Task: estimate the r2SCAN+rVV10 result for a C atom (bonded to 2 H, O and C; C-O 1.41 Å, C-C 1.51 Å; one of 3 alike) of intact adsorbed Si(OEt)4 on bare a-InGaZnO4 (surface coverage 0.86 nm⁻²) (remark: one small patch, and a learned potential made the glass; at best metastable, as a reacted form is lower).
Answer: internuclear distance of the carbon-hydrogen bond 1.10 angstrom and z − z(top heavy atom of the adsorbate-free surface) 2.1 angstrom

Task: estimate the r2SCAN+rVV10 result for a C atom (bonded to 3 H and N; one of 4 alike) of intact adsorbed SiMe2(NMe2)2 on fluorinated m-HfO2(-111) at a coverage of 18.3 F atoms nm⁻² (surface coverage 0.76 nm⁻²) (remark: the surface is metastable, as it has a lower form; a bond of the surface opens).
Answer: internuclear distance of the carbon-hydrogen bond 1.09 angstrom, internuclear distance of the carbon-nitrogen bond 1.49 angstrom and z − z(top heavy atom of the adsorbate-free surface) 1.9 angstrom

Q: What does r2SCAN+rVV10 give for a C atom (bonded to 3 H and C; one of 3 alike) of gaseous tert-butanethiol (tBuSH) (isolated molecule)?
A: The internuclear distance of the carbon-hydrogen bond is 1.09 angstrom and the bond distance R(C–C) is 1.52 angstrom.

Q: What does r2SCAN+rVV10 give for a C atom (in C4H10AlO; bonded to H, O and 2 C) of reacted AlMe2(OiPr) (split into C4H10AlO (on Mo and O) and CH3 (on Mo)) on Mo(110)-(2×1) with 0.5 ML of O in threefold hollow sites (surface coverage 0.89 nm⁻²) (remark: other products may be lower)?
A: The internuclear distance of the carbon-hydrogen bond is 1.09 angstrom, the internuclear distance of the carbon-oxygen bond is 1.46 angstrom, the C-C bond length (min) is 1.51 angstrom, the maximum C–C bond length is 1.52 angstrom and the z − z(top heavy atom of the adsorbate-free surface) is 2.0 angstrom.

Q: What does r2SCAN+rVV10 give for a C atom (in C4H8O; bonded to H, O and C, and to C of the surface) of reacted butanal (turned into C5H11O (with CH3 from the slab, on Si)) on α-cristobalite SiO2 (101) with a trimethylsiloxy grafting density of 2.4 nm⁻² and a surface OH density of 2.4 nm⁻² (surface coverage 0.61 nm⁻²) (remark: one of several forms of this termination; other products may be lower)?
A: The internuclear distance of the carbon-hydrogen bond is 1.10 angstrom, the internuclear distance of the carbon-oxygen bond is 1.43 angstrom, the bond distance R(C–C) is 1.52 angstrom, the carbon–carbon bond length to the surface is 1.52 angstrom and the z − z(top heavy atom of the adsorbate-free surface) is 0.0 angstrom.

Task: estimate the r2SCAN+rVV10 result for a C atom (in CH3Cl2Si; bonded to 3 H and Si) of reacted SiMeCl3 (split into CH3Cl2Si (on O) and Cl (with no bond to the surface)) on a-Al2O3 with OH coverage of 7.2 nm⁻² (surface coverage 0.90 nm⁻²) (remark: one small patch, and a learned potential made the glass; the surface is metastable, as it has a lower form; other products may be lower).
Answer: internuclear distance of the carbon-hydrogen bond 1.09 angstrom, internuclear distance of the carbon-silicon bond 1.84 angstrom and z − z(top heavy atom of the adsorbate-free surface) 1.0 angstrom

Task: estimate the r2SCAN+rVV10 result for a C atom (in C2H4O; bonded to H, O and C, and to Si of the surface) of reacted MeCHO (inserted into a surface Si-Si bond) on silicon (100) surface (2×1) whose dimers each carry one hydrogen atom and one OH group, with all the groups on the same side of the row (surface coverage 0.85 nm⁻²) (remark: other products may be lower).
Answer: internuclear distance of the carbon-hydrogen bond 1.10 angstrom, internuclear distance of the carbon-oxygen bond 1.43 angstrom, bond distance R(C–C) 1.52 angstrom, distance from adsorbate C to the bonded surface Si atom 1.93 angstrom and z − z(top heavy atom of the adsorbate-free surface) 0.0 angstrom

Q: What does r2SCAN+rVV10 give for a C atom (in C4H4S; bonded to H, C and S, and to Ru of the surface) of reacted thiophene (rearranged) on uncovered (0001) face of ruthenium (surface coverage 0.99 nm⁻²) (remark: other products may be lower)?
A: The internuclear distance of the carbon-hydrogen bond is 1.09 angstrom, the bond distance R(C–C) is 1.42 angstrom, the internuclear distance of the carbon-sulfur bond is 1.79 angstrom, the distance from adsorbate C to the bonded surface Ru atom is 2.16 angstrom and the z − z(top heavy atom of the adsorbate-free surface) is 2.2 angstrom.

Task: estimate the r2SCAN+rVV10 result for a C atom (bonded to H, O and C, and to 2 W of the surface) of intact adsorbed MeCHO on uncovered (110) face of tungsten (surface coverage 0.88 nm⁻²).
Answer: internuclear distance of the carbon-hydrogen bond 1.17 angstrom, internuclear distance of the carbon-oxygen bond 1.45 angstrom, bond distance R(C–C) 1.52 angstrom, shortest adsorbate–surface C–W distance 2.29 angstrom, longest C–W bond length to the surface 2.44 angstrom and z − z(top heavy atom of the adsorbate-free surface) 1.7 angstrom

Task: estimate the r2SCAN+rVV10 result for a C atom (in C2H5; bonded to 2 H and C, and to Ga of the surface) of reacted ZnEt2 (split into C2H5Zn (on As) and C2H5 (on Ga)) on GaAs(110) (clean surface) (surface coverage 0.74 nm⁻²) (remark: other products may be lower).
Answer: internuclear distance of the carbon-hydrogen bond 1.09 angstrom, bond distance R(C–C) 1.52 angstrom, distance from adsorbate C to the bonded surface Ga atom 1.98 angstrom and z − z(top heavy atom of the adsorbate-free surface) 1.6 angstrom

Task: estimate the HSE06 result for C at a substitutional site complexed with interstitial H in Ge (C_3v configuration in the -1 charge state, lattice constants fixed at measured values).
Answer: C–H bond length at the defect (64-site supercell, single k-point) 1.107 angstrom

Q: What does r2SCAN+rVV10 give for a C atom (in C3H7Cl2Si; bonded to 3 H and C) of the adsorbed product of the step N-H* + Si(nPr)Cl3 → N-Si(nPr)Cl2* + HCl on (0001) face of beta-Si3N4 bearing 6.0 NH2 and 6.0 NH species per square nanometre (surface coverage 0.67 nm⁻²) (remark: the product may have lower forms)?
A: The internuclear distance of the carbon-hydrogen bond is 1.09 angstrom, the bond distance R(C–C) is 1.52 angstrom and the z − z(top heavy atom of the adsorbate-free surface) is 2.8 angstrom.

Q: What does r2SCAN+rVV10 give for a C atom (in CHO2, which has no bond to the surface; bonded to H and 2 O) of reacted HCOOH (split into CHO2 (with no bond to the surface) and H (on N)) on AlN(0001), with NH2 on three in four of the top Al atoms and NH3 on the rest (coverage 1.00 per nm²) (remark: the slab has an unscreened polarization field; other products may be lower)?
A: The internuclear distance of the carbon-hydrogen bond is 1.11 angstrom, the minimum C–O bond length is 1.24 angstrom, the longest C–O bond length is 1.27 angstrom and the z − z(top heavy atom of the adsorbate-free surface) is 2.8 angstrom.

Task: estimate the r2SCAN+rVV10 result for a C atom (bonded to H, 2 C and Co; one of 5 alike) of intact adsorbed CoCp(CO)2 on bare Rh(111) (coverage 1.01 per nm²) (remark: at best metastable, as a reacted form is lower).
Answer: internuclear distance of the carbon-hydrogen bond 1.08 angstrom, bond distance R(C–C) 1.42 angstrom, internuclear distance of the carbon-cobalt bond 2.16 angstrom and z − z(top heavy atom of the adsorbate-free surface) 3.1 angstrom

Task: estimate the r2SCAN+rVV10 result for a C atom (bonded to 3 H and C; one of 2 alike) of intact adsorbed AlMe2(OiPr) on bare Ir(111) (coverage 0.98 per nm²) (remark: partly dissociated, with a bond stretched by over 18%).
Answer: internuclear distance of the carbon-hydrogen bond 1.09 angstrom, bond distance R(C–C) 1.51 angstrom and z − z(top heavy atom of the adsorbate-free surface) 3.7 angstrom

Task: estimate the r2SCAN+rVV10 result for a C atom (in C2H5O; bonded to 3 H and C) of reacted MeCHO (turned into C2H5O (with H from the slab, on Si)) on dimerized (100) surface of Si0.5Ge0.5 with (2×1) periodicity and one hydrogen atom adsorbed on each dimer atom (surface coverage 0.82 nm⁻²) (remark: one random arrangement of the alloy; other products may be lower).
Answer: internuclear distance of the carbon-hydrogen bond 1.09 angstrom, bond distance R(C–C) 1.51 angstrom and z − z(top heavy atom of the adsorbate-free surface) 3.3 angstrom